Computed values

Na diffusion by exchange with a vacancy in HfB2 (hafnium diboride) [P6/mmm] (Hf-site species + V_Hf pair, chemical-potential range cut off by elemental precipitation or spontaneous vacancies, stability against other compounds not imposed) was studied in r²SCAN (remark: this method missed its lab check; may not be converged with the cell's size; diffusion in real samples may be far faster), where its Ea for diffusion, equilibrium cv, Hf-rich equals 10.67 eV and its Ea for diffusion, equilibrium cv, B-rich equals 7.46 eV.
Within r²SCAN, Sn migration by the vacancy mechanism in Mo3Si [Pm-3n] (on Mo's site, paired with a vacancy of Mo, rich limits set by the pure elements or spontaneous vacancies, ignoring other compounds) (remark: this method missed its lab check; an upper bound; diffusion in real samples may be far faster) is found to have an Ea for diffusion, equilibrium cv, Mo-rich of 4.14 eV and an Ea for diffusion, equilibrium cv, Si-rich of 3.70 eV.
Li diffusion by exchange with a vacancy in Au (gold) [Fm-3m] (substituting for Au, as a complex with a vacant Au site) was studied in PBEsol on r2SCAN geometries (remark: the same calculation in r2SCAN missed its lab check on differences between solutes), where its Q with thermal equilibrium vacancies equals 1.39 eV and its Q at fixed vacancy concentration equals 0.73 eV.
Ta diffusion by exchange with a vacancy in Hf (hafnium metal) [P6_3/mmc] (substituting for Hf, as a complex with a vacant Hf site) was studied in RPBE on r2SCAN geometries (remark: the same calculation in r2SCAN missed its lab check on differences between solutes), where its Q with thermal equilibrium vacancies equals 3.19 eV and its Q at fixed vacancy concentration equals 0.94 eV.
Within RPBE on r2SCAN geometries, Y diffusion by exchange with a vacancy in RuSi (ruthenium monosilicide) [Pm-3m] (Ru-site species + V_Ru pair, chemical-potential range cut off by elemental precipitation or spontaneous vacancies, stability against other compounds not imposed) (remark: the same calculation in r2SCAN missed its lab check; may not be converged with the cell's size; an upper bound; diffusion in real samples may be far faster) is found to have an Ea for diffusion, equilibrium cv, Ru-rich of 3.60 eV and an Ea for diffusion, equilibrium cv, Si-rich of 3.13 eV.
Within optB86b-vdW on r2SCAN geometries, Sn diffusion by exchange with a vacancy in TaN (tantalum mononitride) [P-62m] (Ta-site species + V_Ta pair, chemical-potential range cut off by elemental precipitation or spontaneous vacancies, stability against other compounds not imposed) (remark: the same calculation in r2SCAN missed its lab check; may not be converged with the cell's size; diffusion in real samples may be far faster) is found to have an Ea for diffusion, equilibrium cv, Ta-rich of 7.47 eV and an Ea for diffusion, equilibrium cv, N-rich of 4.79 eV.
Within RPBE on r2SCAN geometries, Na diffusion by exchange with a vacancy in Ni2Si (dinickel silicide) [Pnma] (Ni sublattice, paired with V_Ni, lattice parameters b < a < c, rich limits at the elemental references or the onset of spontaneous vacancy formation, other compounds not considered) (remark: the same calculation in r2SCAN missed its lab check; diffusion in real samples may be far faster) is found to have an Ea for diffusion, equilibrium cv, Ni-rich of 2.18 eV and an Ea for diffusion, equilibrium cv, Si-rich of 1.41 eV.
Within optB86b-vdW on r2SCAN geometries, Cr migration by the vacancy mechanism in MoSi2 [I4/mmm] (on Mo's site, paired with a vacancy of Mo, rich limits set by the pure elements or spontaneous vacancies, ignoring other compounds) (remark: the same calculation in r2SCAN missed its lab check; may not be converged with the cell's size; an upper bound; diffusion in real samples may be far faster) is found to have an Ea for diffusion, equilibrium cv, Mo-rich of 9.52 eV and an Ea for diffusion, equilibrium cv, Si-rich of 8.15 eV.